DFT results

crystal & system & theory & minimum center–ligand bond length r(Hf–O) [Å] & maximum centre-to-ligand Hf–O distance [Å] & d(Hf–S) [Å] & minimum O-Hf-O angle [deg] & largest angle subtended at Hf by two O atoms [deg] & smallest O–Hf–S bond angle [deg] \\
\hline
gaseous Hf(OMe)4(SMe2)⁺ & doublet, cation of: (dimethyl sulfide)tetramethoxohafnium & ωB97X-D3(BJ) & 1.902 & 2.042 & 3.833 & 102 & 115 & 31 \\